First-principles data

Cs$_{2}$TcH$_{9}$ (#189); r²SCAN; hull distance 0.0 meV per atom; E$_{coh}$ 2.67 eV per atom; mass per unit volume 3.24 g/cm^3
BaNiPuSe3 (Cmcm); r2SCAN+rVV10; resistivity × MFP, worst axis 585 ×10⁻¹⁶ Ω m²; current spin polarization 100 %
Ba$_{2}$Pt$_{4}$Bi$_{3}$Sb (#115); r2SCAN+rVV10; 5d-projected local density of states at the Fermi level per eV per barium atom 0.49; 5d-projected local density of states at the Fermi level per eV per platinum atom 0.37; 6s-projected local density of states at the Fermi level per eV per bismuth atom 0.045; 6p-projected local density of states at the Fermi level per eV per bismuth atom 0.54; 5s-projected local density of states at the Fermi level per eV per antimony atom 0.092; 5p-projected local density of states at the Fermi level per eV per antimony atom 0.38
Y$_{4}$V$_{2}$Zn$_{3}$C$_{3}$ (#15); r²SCAN; calculated band-gap energy 0.0 eV
Y$_{3}$Au$_{7}$Ga$_{4}$ (#12); r²SCAN; CIELAB lightness L* 80; CIELAB a* 1; CIELAB b* 4; C*$_{ab}$ 4
ReAl12 (Im-3); r²SCAN; imaginary dielectric function ε$_{2}$ (interband only) at 3 eV 24; imaginary dielectric function ε$_{2}$ (interband only) at 5 eV 7.3
TaWB$_{2}$ (#38); r²SCAN; real permittivity ε′ at 633 nm -3.5; imaginary relative permittivity (2nk) at 633 nm 17
Ag$_{4}$Au$_{2}$In$_{3}$ (#2); r²SCAN; total DOS at the Fermi energy calculated with SOC 0.27 per eV per atom
Na$_{3}$Tm$_{3}$TeSe$_{8}$ (#166); r2SCAN+rVV10; average electron effective mass 0.35 m_e
C$_{10}$H$_{7}$ClO (#33); r2SCAN+rVV10; absolute value of the nuclear quadrupole coupling constant of chlorine 68.5 MHz; Cl NQR frequency ν$_{NQR}$ (highest line) 34.3 MHz
Ba$_{2}$MnSe$_{4}$ (#62); r2SCAN+rVV10; 5p-projected electron count per Ba site in the occupied bands 6.0; centre of gravity of the occupied Ba 5p states with respect to the Fermi energy -12.96 eV; 3d-projected electron count per Mn site in the occupied bands 5.5; centre of gravity of the occupied Mn 3d states with respect to the Fermi energy -2.99 eV; 4p-projected electron count per Se site in the occupied bands 5.0; centre of gravity of the occupied Se 4p states with respect to the Fermi energy -2.35 eV
Co3AuSb12 (R-3); HSE06; calculated band-gap energy 0.0 eV
TiNb6V (Cmmm); r²SCAN; plasma frequency ω$_{p}$ 5.61 eV; v$_{F}$,rms 4.36 ×10⁵ m/s; bulk resistivity × electron mean free path 7.46 ×10⁻¹⁶ Ω m²; minimum plasma frequency 5.21 eV; maximum Drude plasma frequency 6.26 eV; resistivity–mean free path product along the best axis 5.80 ×10⁻¹⁶ Ω m²
Pd(PO$_{4}$)(OH) (#2); r2SCAN shifted to the HSE06 gap; long-wavelength limit of the optical refractive index n$_{∞}$ 2.35; high-frequency dielectric constant 5.53; real part of the complex refractive index at 589 nm 2.58; long-wavelength birefringence 0.101; birefringence (λ = 589 nm) 0.145; threshold energy for direct absorption of 1 per micrometer 2.65 eV
ZnMnSnO$_{4}$ (#74); r2SCAN+U; calculated band-gap energy 0.2 eV
YbCoB5O10 (P21/c); r2SCAN+U; hull distance 2 meV per atom; mass per unit volume 4.92 g/cm^3; energy of formation including the spin-orbit interaction -2.692 eV per atom [experiment: YbCoB5O10 (monoclinic, P21/m): density = 4.88 g/cm³ (calculated from X-ray cell, X-ray diffraction)]
Rh2Pd2Pt3 (C2/m); r²SCAN; mean atomic volume 15 A^3/atom
Li$_{2}$Mg$_{2}$RuPdSn$_{2}$ (#115); r²SCAN; width of the hyperbolic frequency range 0.00 eV; average interband dielectric loss factor ε″ over the 800–2500 nm band 29
CaMoN$_{3}$ (#12); r²SCAN; m$_{h}$ at 3° to [100] 1.2 m_e; m$_{h}$* (∥ b) 3.6 m_e; hole mass 3° off the ab-plane normal 24 m_e
K$_{2}$TiSi$_{6}$O$_{15}$ (#4); r²SCAN; enthalpy of formation -3.0 eV per atom
Rb$_{2}$Y$_{2}$PaSe$_{6}$ (#12); r2SCAN+rVV10; hull distance 3 meV per atom; E$_{coh}$ 4.97 eV per atom; mass per unit volume 4.82 g/cm^3; energy of formation including the spin-orbit interaction -1.928 eV per atom
SrPb2Br6·5H2O (C2/c); r2SCAN shifted to the HSE06 gap; refractive index along the b axis at 589 nm 2.00; RI at 589 nm (almost normal to the bc plane) 2.02; index of refraction at 589 nm for light polarized 7° from the c-axis 2.03
MnAlBr$_{6}$ (#12); r2SCAN+U+rVV10; VB1–VB2 splitting in the spin channel of the VBM 0.00 eV
Ni$_{3}$Se$_{8}$ (#148); r²SCAN (remark: metallic, and in good metals electrons carry most of the heat); ratio of bulk modulus to shear modulus 1.54; speed of sound (longitudinal) 4.30 km/s; transverse acoustic velocity 2.54 km/s; Debye sound velocity v$_{D}$ 2.81 km/s; T$_{D}$ 312 K; amorphous limit of the lattice thermal conductivity 0.72 W m-1 K-1